{"compound": "Sn2Si2CGe3", "space_group": "Pmm2", "method": "AM05", "remark": "doubtful: it includes the strain energy of another functional's geometry", "formation enthalpy [eV per atom]": 0.35}
{"compound": "Ir3NiSc4", "space_group": "I4/mmm", "method": "r²SCAN+rVV10", "remark": "doubtful: it includes the strain energy of another functional's geometry", "formation enthalpy [eV per atom]": -0.99}
{"compound": "LaPt2Sn2", "space_group": "I4/mmm", "method": "r2SCAN meta-GGA", "ρ(300 K) [micro-ohm cm]": 15.7}
{"compound": "AlC2InV4", "space_group": "P-6m2", "method": "r²SCAN+D3(BJ)-ATM", "density of states N(E) averaged over approximately E_F ± 0.2 eV [states/eV per atom]": 0.594}
{"compound": "Cd2HgMg2Te5", "space_group": "R3m", "method": "DFT-LDA", "conduction-band effective mass [mₑ]": 0.05}
{"compound": "NbP2", "space_group": "C2/m", "method": "PET-OMAD-S (machine-learned potential)", "formation enthalpy [eV per atom]": -0.79}
{"compound": "AlGeLa2", "space_group": "C2", "method": "HSE03", "computed band gap E_g [eV]": 0.00}
{"compound": "MgBe5S2Te4", "space_group": "P3m1", "system": "-1.5% uniaxial strain along [0001]", "method": "CHGNet 0.3.0+D3(BJ) (machine-learned potential)", "volume per atom [Å^3/atom]": 20.3}
{"compound": "B2 MnNi", "system": "+4.5% axial strain in the [001] direction", "method": "PET-OMat-S (machine-learned potential)", "remark": "without LO-TO splitting", "ω_max(Γ) [cm⁻¹]": 246}
{"compound": "GeMn2", "space_group": "P63/mmc", "system": "-0.5% (0001) biaxial strain", "method": "rev-vdW-DF2", "density of states N(E) averaged over approximately E_F ± 0.2 eV [states/eV per atom]": 0.966, "spin polarization ratio near the Fermi energy [%]": -20.87, "maximum site-projected spin moment [μ_B]": 2.213, "strain energy [meV/atom]": 0.994, "average of the two in-plane principal stresses (tension taken as positive) [GPa]": -2.156}
{"compound": "CaMg2S3", "space_group": "P-3m1", "method": "DFT (PBEsol)", "conduction-band effective mass [mₑ]": 0.47}
{"compound": "AsCsKLi4P", "space_group": "Pmm2", "method": "PET-MAD-S 1.6+D3(BJ) (machine-learned potential)", "isotropic shear modulus μ (Hill approximation) [GPa]": 14.99, "VRH-averaged elastic modulus E [GPa]": 36.66, "Poisson's ratio ν_H in the Hill approximation": 0.223, "polycrystalline P-wave velocity [km s⁻¹]": 3.957, "shear sound speed (polycrystalline) [km s⁻¹]": 2.364, "Debye temperature derived from elastic moduli [K]": 271.4}